r²SCAN+D4 gives N3 Y4 in R3̄m a density of 5.48 g/cm³, an energy above competing phases of 23 meV/atom and a states at Fermi level of 0.22 per eV per atom.